Simulation summary

ZrSSe, 2D sheet by DFT (PBEsol) → EA 5.29 eV
CaCdBr4 [P2/m], sheet, 2 layers by HSE06@PBE → EA 3.79 eV
InGaS3 [R3c], (11-20) facet, 9.5 Å thin film by DFT (PBE) → EA 5.27 eV
Ga2NP [Pmn2_1], (1 0 0) facet, 7.0 Å thin film by r2SCAN meta-GGA → EA 3.53 eV
HfZrS2Se2 [Cm], 2D sheet, 2 layers thick by r2SCAN meta-GGA (remark: doubtful) → EA 5.21 eV
half-Heusler TiPtGe, (1 1 0) facet, 4.2 Å thin film by HSE06 hybrid DFT (remark: doubtful: the step to a band edge, which was taken from another method's bands, may not hold here) → EA 3.77 eV
As2Se3 [C2/m], 2D sheet, layer number N = 1 by PBE+D3(BJ) → EA 4.35 eV
3C-SiC, (1 1 0) facet, 6.2 Å thick hydrogen-passivated film by optB88-vdW → EA 2.76 eV
NaCuO2 [C2/m], (010) surface, 4.2 Å film by r2SCAN meta-GGA → EA 4.70 eV
Sc4AlN5 [Immm], (0 1 0) facet, 6.7 Å thin film by DFT (PBEsol) → EA 3.37 eV
scheelite LaNbO4, (0 0 1) facet, 11.5 Å thin film by PBE0@PBE → EA 1.77 eV
CdS [P6_3mc], (10-10) facet, 3.6 Å thin film by WC → EA 3.73 eV; vs lab value: CdS (wurtzite, P63mc): electron affinity = 4.73 eV